O6Pb2SnTi (space group Amm2) by PBEsol+U -> electron effective mass 0.41 m0